Simulation summary

At the RPBE//rev-vdW-DF2 level, the Ir(C$_2$H$_4$)$_2$(acetylacetonato) complex on Ir(111) pre-dosed with 15.5 Zn per nm² (1.61 nm² cell, acac: acetylacetonate) (remark: the same calculation in rev-vdW-DF2 missed its lab check on clean surfaces) shows an adsorption energy (negative if bound) of 0.45 eV.